According to DFT-HSE06, Cl on O's site next to La on Zr's site in monoclinic ZrO2 (P21/c) (charge -1, spin 1/2, on the O site with 3 Zr at a mean 2.09 Å, about C1 symmetry, nucleus: O with 4 Zr at 2.13 to 2.30 Å, 3.76 Å from the atom with the most spin) has a ¹⁷O A_iso of -0.68 MHz, an A_dip(¹⁷O) (A∥ = A_iso + 2A_dip) of -2.17 MHz, a ¹⁷O NQCC of -0.49 MHz, an EFG asymmetry parameter η of 0.56, a local spin population from Voronoi analysis of 0.021 electrons and a local p-channel spin population (PAW-sphere projection) of 0.007 electrons.